Computed values

At the hybrid DFT (HSE06) level, silver sesquioxide (No. 43) (under +3.38% shear between [010] and [001]) shows a calculated lowest direct bandgap of 2.023 eV, a strain energy Es of 2.550 meV/atom and a shear stress σs of 1.905 GPa.

According to SevenNet-0 (machine-learned potential), HfZrGe2O8 (Cm) has a formation enthalpy of -2.51 eV per atom.

According to DFT (r2SCAN), NiPtOCl₂ (No. 15) has a calculated lowest direct bandgap of 0.763 eV.

At the PBEsol0 level, LiNbO3-type lithium metatantalate (under +3.38% shear between [0001] and [112̄0]) shows a calculated lowest direct bandgap of 5.994 eV. Experiment gives unstrained LiTaO3 (R3c) a smallest direct gap of 4.9 eV (298 K).

At the mBJ level, Ba₂Cu₂ZnO₂S₂ (No. 139) (at the lattice parameters of Sr₂Cu₂ZnO₂S₂) shows a calculated VBM–CBM gap of 2.19 eV.

At the DFT (PBEsol) level, Tl₅Br₄I (No. 12) shows a V/N of 36.0 Å3/atom.

According to r²SCAN+D3(BJ)-ATM, C3H6Cl6Si3 (P-1) (remark: doubtful) has an electron effective mass of 2.83 m_e.

At the DFT (r2SCAN) level, MnCr₃Co (No. 107) (remark: doubtful) shows a density ρ of 6.981 g/cm³, a mean NN distance of 2.543 Å, a lattice parameter a of 2.957 Å, a unit-cell parameter c of 14.69 Å and a mean Cr-site bond distance (CN = 8) of 2.551 Å.

At the PET-MAD-S 1.6 (machine-learned potential) level, tristrontium dibismuthide (No. 148) shows a compression modulus of 26 GPa.

According to DFT (LDA), Ga₈TeSe₄S₃ (No. 156) (under 1 GPa) has a calculated lowest direct bandgap of 0.164 eV.

According to DFT (LDA), MoMnGaC (No. 164) has a calculated VBM–CBM gap of 0.00 eV.

At the r²SCAN-L level, Cs₂VBr₄I₂ (No. 139) (remark: doubtful: the cells may be in different spin or electronic states, so their differences needn't come from the stated change) shows a net magnetic moment μ of 0.11 Bohr magnetons per atom.

At the TASK level, LuAlB₂O₆ (No. 148) (+2.4% equibiaxial strain in (0001)) shows a strong optical absorption onset E_onset at 10 μm⁻¹ of 8.080 eV, a spectral reflectance at 589 nm of 6.454 %, a real refractive index (589 nm) of 1.681, an optical constant k at λ = 589 nm of 0.000, a real refractive index (193 nm) of 1.857 and an optical constant k at λ = 193 nm of 0.000.

According to DFT (PBEsol), BaSc4Ga5 (P4/mmm) (remark: doubtful) has a near-Fermi-level density of states (DOS, window half-width ≈ 0.2 eV) of 0.541 states/eV per atom.

According to DFT (PBEsol), Ti₂PtAl₃ (No. 194) (+2% equibiaxial strain in (0001)) has a near-Fermi-level density of states (DOS, window half-width ≈ 0.4 eV) of 0.946 states/eV per atom, an electron spin polarization in an energy window around EF of -5.78 %, a largest local spin magnetic moment μ_spin of 0.294 Bohr magnetons, a strain energy Es of 9.628 meV/atom and a half-trace of the in-plane stress tensor (compression negative) of 4.719 GPa.

According to MACE-MPA-0 (machine-learned potential), TiMoSi₂C₄ (No. 156) has an elastic tensor component C44 of 69.28 GPa, a Poisson's ratio (Voigt–Reuss–Hill average) of 0.305, an isotropic aggregate VP of 7.943 km/s, a polycrystalline transverse sound velocity of 4.210 km/s and an elastic-constant Debye temperature TD of 617.8 K.

At the vdW-DF3-opt1 level, Ta2WSi3C6 (P3m1) shows a near-Fermi-level density of states (DOS, window half-width ≈ 0.4 eV) of 0.264 states/eV per atom.

At the GW (G₀W₀@HSE06) level, HfTiS₃Se (No. 8) (under +5.4% shear between [001] and [010]) shows a calculated lowest direct bandgap of 1.172 eV.

At the EAM (force field) level, MoPt₅Cu₄ (No. 123) (+2% equibiaxial strain in (001)) shows a strain energy Es of 3.696 meV/atom and a half-trace of the in-plane stress tensor (compression negative) of 2.149 GPa.

At the DFT (r2SCAN) level, PtAg (R-3m) (at 2.5 GPa) shows a calculated VBM–CBM gap of 0.00 eV.

According to DFT (r2SCAN), B₅P₂AsSb₂ (No. 1) (P1 ordered phase, 56% dissimilar pairs) has a V/N of 14.4 Å3/atom.

At the vdW-DF-C09 level, C10HgMn2O10 (P-1) (+3% biaxial strain in the (010) plane) shows a calculated lowest direct bandgap of 3.047 eV.

According to SCAN, B11 TiAu (P4/nmm) (+1.6% uniaxial strain along [001]) has a near-Fermi-level density of states (DOS, window half-width ≈ 0.2 eV) of 0.495 states/eV per atom, a mean Fermi speed of 4.258 10⁵ m/s, a strain energy Es of 2.227 meV/atom and a uniaxial stress (tension positive) of 2.463 GPa.

At the hybrid DFT (HSE06) level, MnSe (P-3m1) (-2% biaxial strain in the (0001) plane) (remark: doubtful: the result may have an error that comes from the set-up or the analysis) shows a strong optical absorption onset E_onset at 10 μm⁻¹ of 3.197 eV, a spectral reflectance at 589 nm of 19.68 %, a real refractive index (589 nm) of 2.594, a real refractive index (193 nm) of 2.478 and an optical constant k at λ = 193 nm of 1.234. When unstrained MnSe (cubic, Fm-3m) is measured, the refractive index is 2.697.